{"formula": "Na₃Ca₂PdO₆", "sg": "C2/m, no. 12", "xc": "r2SCAN meta-GGA", "Dsw [meV Å²]": 436, "A_exch [pJ/m]": 1.2}
{"formula": "YCo₄Ge₂", "sg": "P4₂/mnm, no. 136", "xc": "r2SCAN meta-GGA", "Dsw [meV Å²]": 582, "A_exch [pJ/m]": 14}
{"formula": "Ba₃MgPt₂O₉", "sg": "P3̄m1, no. 164", "xc": "r2SCAN meta-GGA", "Dsw [meV Å²]": 529, "A_exch [pJ/m]": 2.1}
{"formula": "Sr₂ScO₄", "sg": "I4/mmm, no. 139", "xc": "r2SCAN meta-GGA", "Dsw [meV Å²]": 952, "A_exch [pJ/m]": 3.6}
{"formula": "Ba3Rh2ZrO9", "sg": "P63/mmc", "xc": "r2SCAN meta-GGA", "Dsw [meV Å²]": 279, "A_exch [pJ/m]": 1.1}
{"formula": "W₆Fe₆C", "sg": "Fd3̄m, no. 227", "xc": "r2SCAN meta-GGA", "Dsw [meV Å²]": 380, "A_exch [pJ/m]": 13}
{"formula": "hollandite KCr₄O₈", "xc": "r2SCAN meta-GGA", "Dsw [meV Å²]": 187, "A_exch [pJ/m]": 4.8}
{"formula": "RbRu₂O₈", "sg": "R3̄m, no. 166", "xc": "r2SCAN meta-GGA", "Dsw [meV Å²]": 407, "A_exch [pJ/m]": 0.85}
{"formula": "Tl3AgMn2Cl9", "sg": "P-3m1", "xc": "r2SCAN meta-GGA", "Dsw [meV Å²]": 342, "A_exch [pJ/m]": 3.3}
{"formula": "V2CrRh", "sg": "P4/mmm", "xc": "r2SCAN meta-GGA", "Dsw [meV Å²]": 4180, "A_exch [pJ/m]": 34}
{"formula": "Ag₂TcF₈", "sg": "C2/m, no. 12", "xc": "r2SCAN meta-GGA", "Dsw [meV Å²]": 557, "A_exch [pJ/m]": 1.5}
{"formula": "TiFeAl", "sg": "Cmcm", "xc": "r2SCAN meta-GGA", "Dsw [meV Å²]": 659, "A_exch [pJ/m]": 8.2}
{"formula": "Ba3LaRh2O9", "sg": "P-3m1", "xc": "r2SCAN meta-GGA", "Dsw [meV Å²]": 396, "A_exch [pJ/m]": 2.2}
{"formula": "Y₅In₂Bi₂", "sg": "Cmce, no. 64", "xc": "r2SCAN meta-GGA", "Dsw [meV Å²]": 855, "A_exch [pJ/m]": 1.2}
{"formula": "AgCu3Ni4O12", "sg": "Im-3", "xc": "r2SCAN meta-GGA", "Dsw [meV Å²]": 1130, "A_exch [pJ/m]": 5.1}
{"formula": "Ba3FeSn2O9", "sg": "P-3m1", "xc": "r2SCAN meta-GGA", "Dsw [meV Å²]": 206, "A_exch [pJ/m]": 1.6}